First-principles data

We ran SCAN0 on Sr2ScNbO6 (C2/m) (+2.4% shear strain between [001] and [010]) and found that its calculated bandgap energy is 5.6 eV.